## hexagonal La2O3, complex of an O self-interstitial and a Hf atom occupying a La lattice site, net charge 0, electron spin 1/2, roughly Cs local symmetry
r2SCAN on HSE06 geometries results
remark: this charge is never the stable one
N↑ − N↓ summed over all Hf atoms: 0.00 electrons
N↑ − N↓ summed over all La atoms: 0.00 electrons
N↑ − N↓ summed over all O atoms: 1.00 electrons

## HfZrO4 in Pc, Cr atom occupying a Hf lattice site, polar orthorhombic phase, Hf and Zr in alternate (001) planes, charge +1, spin 1/2, about C1 symmetry, nucleus: Hf with 7 O at 2.09 to 2.26 Å, 3.55 Å from the atom with the most spin
DD-PBE0 on HSE06 geometries results
remark: hardly checked against measurements for such a metal; may be spin-contaminated; the isotropic part lacks core polarization
Hf-177 isotropic HFCC: 3.63 MHz
axial part (A∥ − A_iso)/2 of the ¹⁷⁷Hf hyperfine tensor: 0.52 MHz

## Ru(0001)-(1×1)-H with H in all fcc hollows, C atom (in a molecule with no bond to the surface; bonded to H, O and C) of intact adsorbed benzaldehyde, adsorption density 0.99 nm⁻²
r2SCAN ΔSCF on r2SCAN+rVV10 geometries results
remark: not checked against measurements
initial-state part of the C 1s shift (relative to C bonded to H, O and C in gaseous benzaldehyde, after adding the adsorbate-free surface's work function): 0.35 eV

## In3AlAs4 in P-43m, Au atom occupying an Al lattice site, chemically ordered alloy
DD-RSH-CAM results
remark: may be too deep; a lower state may be missing; unreliable, as a larger cell changes the relaxation energy greatly
relaxation energy E_rel (electron capture, initial charge 0): 0.14 eV
mean energy of the phonons coupled to electron capture by a center of charge 0: 18 meV

## O interstitial in an amorphous In-Ga mixed oxide (In:Ga = 1:5 by moles of metal), at a site where it rests at charge 0 as a peroxide ion, with O bonded to Ga at 1.87 Å, Ga at 2.12 Å, and O bonded to Ga at 1.89 Å, Fermi level at the conduction band minimum, against ½O2
HSE06 results
remark: a learned potential made the glass; not checked against measurements, and a related check on crystals missed; a single hole may be bound too weakly; one site in one model; includes a lasting rearrangement of the glass
defect formation energy E^f[X^q] for q = -1: -0.08 eV

## short-circuited TiC(001)/PbZr0.5Ti0.5O3(001)/TiC(001) heterostructure with PbZr0.5Ti0.5O3 in the tetragonal P4mm phase, 16 cation planes thick, ending in (Zr,Ti)O2 below and PbO above, ordered alloy, rock-salt TiC strained to fit the film, abrupt single-domain model, polarized toward the top interface, planes counted from the interface that the polarization points away from
r2SCAN+rVV10 results
remark: not checked against measurements; the electrode is strained by up to 7.7%
average cation Bader charge in cation layer 1: 2.40 e
average cation Bader charge in cation layer 2: 1.40 e
average cation Bader charge in cation layer 3: 2.46 e
average cation Bader charge in cation layer 4: 1.40 e
average cation Bader charge in cation layer 5: 2.46 e
average cation Bader charge in cation layer 6: 1.40 e

## interstitially incorporated H close to where an amorphous Al2O3 film meets a single layer of MoS2, 0.1 Å into monolayer MoS2 from interface 2, bonded to 1 O in charge state +1 and to 1 Al in charge state -1
HSE06+D3(BJ) results
remark: one site in one model; includes a wider rearrangement of the stack; not converged with the cell's size; its depth differs with its charge; this method missed its lab check
spacing of the (q/q−1) and (q+1/q) charge transition levels, U_eff = ε(q/q−1) − ε(q+1/q), at q = 0: -1.30 eV

## thermal ALD of CuAl2 on Al/Cu-terminated θ-CuAl2(101) from [CuI]3, then Al(N(CH3)2)3, then H2, doses: 10 Pa for 2 s then 100 Pa for 10 s then 100 Pa for 10 s, with 5 s purges
a mean-field microkinetic model on r2SCAN+rVV10//rev-vdW-DF2 (worse than guessing on published processes) results
remark: this model missed its lab check; growth may be false or begin too cold, as the functionals may put it too far downhill; growth from the precursor alone may be false; saturation is unsure, as dense layers rebuild the surface; unlimited, CVD-like growth from an endless supply of gas, off the film's composition, with solid CuI favoured
net Al gain per ALD cycle at a substrate temperature of 100 °C: 0.00 atoms/nm²
net Cu gain per ALD cycle at a substrate temperature of 100 °C: 68 atoms/nm²

## a Ga vacancy near the interface of pseudomorphic Al0.25Ga0.75N on GaN(0001), 1.0 Å into the GaN from interface 1, the Ga face, (0001), of GaN against Al0.25Ga0.75N, at a site bonded to 4 N
TASK results
remark: one site in one model; a metastable level in HSE06; the defect moves or rebonds away from this site; the same calculation in HSE06 missed its lab check
ε(+3/+2) − E_VBM, GaN: 0.48 eV

## the gas-phase protolysis Rh(acac)(cod) + (CH3)2NNH2 → Rh(CH3N(CH3)NH)(cod) + Hacac, Hacac: acetylacetone (enol), acac: acetylacetonate, cod: 1,5-cyclooctadiene
ωB97X-D3(BJ) results
singlet TS entropy relative to isolated reactants (T = 298 K, p = 1 bar): -195.5 J/(mol K)
ΔE_ZPE (singlet TS minus separated reactants): 0.3 kJ mol⁻¹

## bare NiAl(110) surface, ordered monolayer of the amine C10H6F17N (R-NH2 → RNH2*, R = 1H,1H,2H,2H-perfluorodecyl), coverage 2.47 molecules nm⁻², 2 per surface cell
rev-vdW-DF2 results
remark: not checked against measurements
ΔE_rxn per molecule (vs uncoated surface + gas, negative if favourable): -1.64 eV
reaction energy per unit area relative to the uncoated surface and gas-phase molecules (negative = favorable): -4.1 eV/nm²
Φ_bare: 4.89 eV

## adsorbed CH2NCH2 on the Al/Cu-terminated (001) facet of the η2 phase of CuAl (lattice parameters a > c > b)
optB88-vdW//rev-vdW-DF2 results
remark: the same calculation in rev-vdW-DF2 missed its lab check
formation energy taking CH4(g), NH3(g) and H2(g) as reference states: 1.29 eV

## amorphous Ga-Zn-O with Ga:Zn = 5:1, O atom (bonded to 3 Ga; 1.57 Å from the defect) at interstitial H (charge +1; as a hydroxyl; nearest metals Ga at 2.5 Å, Ga at 2.6 Å, Ga at 2.6 Å, Ga at 2.7 Å and Ga at 3.3 Å)
r2SCAN results
remark: such values missed their lab check; a learned potential made the glass; includes a lasting rearrangement of the glass
C_Q(¹⁷O): -3.04 MHz
η_Q: 0.77

## splitting of surface-bound SiH3 into surface-bound SiH2 and one hydrogen adatom on the silicon/titanium-terminated (131) face of C54 TiSi2 (a-axis shortest, c-axis longest)
RPBE//rev-vdW-DF2 results
transition-state energy relative to the adsorbed reactant: 0.41 eV

## Ga7AlAs8 in F-43m, Te on As's site, an ordered alloy, on the 16e site with 4 Ga neighbours at a mean 2.46 Å, in the growth that favours it most, with chemical potentials relative to the elements of -0.89 eV for Te and -0.9 eV for As
r2SCAN with HSE06 band edges results
remark: not checked against measurements
formation energy at the VBM for charge state +1: -0.29 eV
formation energy with the Fermi level at midgap: 0.45 eV

## SiH2(NHtBu)2 adsorbed on fluorinated rutile SnO2(110), with 4.7 terminal F and 4.7 bridging F per nm², coverage 0.58 per nm², reacted: its Si on 1 F, rearranged, and in the adsorbate 1 Si-H bond opened and 1 N-H bond formed
RPBE-D3//r2SCAN+rVV10 results
remark: not checked against measurements; electrons probably enter the slab's conduction band, so it's sensitive to the cell and method; depends on the slab's thickness; other products may be lower
reactive adsorption energy relative to the gas-phase molecule (negative = exothermic): -4.05 eV